Within r²SCAN, F5ScSr (C2/c) is found to have a net spin moment of 0.00 Bohr magnetons per atom.
A (310) slab of AgCu2Y2 (P4/mbm) was studied in r2SCAN+rVV10, where its vacuum work function equals 3.68 eV.
Sc4AsS2 (Cmcm) was studied in r²SCAN, where its V/N equals 19.2 Å3/atom.
Within r²SCAN, Sr2ZnSi (P21/m) is found to have a shear modulus μ of 25 GPa and a Young's modulus E of 60 GPa.
Within RPBE, a (001) slab of Co9Ga4Nd (I4/mcm) is found to have a ΔE_H (RPBE) of -0.46 eV, a ΔE_N (RPBE) of -0.66 eV and a hydrogen adsorption energy minus nitrogen adsorption energy calculated with the RPBE functional of 0.20 eV.
A (11-20) slab of CdInSbTe (R3m) was studied in RPBE (remark: on (11−20), C next to In, O to Cd and Sb), where its E_a(CO2(g) dissociative adsorption, RPBE) equals 2.159 eV and its RPBE transition-state energy for CO2 dissociation equals 2.16 eV.
Within GGA-PBEsol, F at an interstitial site in C3Ga2Zr5 (R-3m) is found to have an interstitial fluorine binding energy of 3.69 eV, a relaxation volume of one F interstitial of 3.5 Å^3 and a change in total magnetic moment of the cell on adding one F atom of 0.00 Bohr magnetons.
Within G₀W₀@r2SCAN, MgAl2SiN4 (I-42m) is found to have a computed minimum direct band gap (G0W0+SOC) of 5.52 eV and a computed direct QP gap minus fundamental QP gap (G_0W_0, SOC included) of 0.23 eV.
orthorhombic lanthanum scandate was studied in G₀W₀@r2SCAN (with r2SCAN's spin-orbit coupling added), where its computed minimum direct band gap (G0W0+SOC) equals 6.98 eV and its computed direct QP gap minus fundamental QP gap (G_0W_0, SOC included) equals 0.00 eV.
Within HSE, Ba2SrUO6 (Fm-3m) is found to have a N_v*K* (electrons, HSE06) of 0.1, a smallest HSE06-calculated vertical energy difference between the electron band and the next band near the CB edge of 0.67 eV, an assured Fermi surface complexity factor for electrons from HSE06 of 0.1, an assured DOS mass m_d* for electrons from HSE06 of 24.83 m₀ and a minimum vertical separation between the two lowest conduction bands near the CBM (HSE06, up to 5 eV) of 0.67 eV.
Within r²SCAN, Al8CeFe4 (I4/mmm) is found to have a ρ_calc of 4.99 g cm⁻³, an energy relative to competing phases of -29 meV/atom, a cohesive energy of the solid of 4.31 eV atom⁻¹ and a DOS(E_F) of 0.53 per eV per atom.
Ho2I2Se (R-3m) was studied in r2SCAN+D4, where its formation energy per atom equals -1.72 eV atom⁻¹.
S4Te2Zr3 (P-3m1) was studied in HSE06+D3, where its formation energy per atom equals -1.49 eV atom⁻¹.
scandium tellurate (Sc2TeO6) (P321) was studied in HSE, where its computed band-gap energy equals 4.99 eV.
Within RPBE, a (021) slab of Ni3TmZn9 (C2/m) (slab: large) (remark: relaxed again to a volume 8% larger than its try's) is found to have a ΔE_S (RPBE) of -2.27 eV.
Within RPA, on RPBE's structures, a (112) slab of CuPt2Sr2 (Immm) is found to have an adsorption energy ΔE_ads of H at the random-phase approximation (RPA) level of -0.60 eV.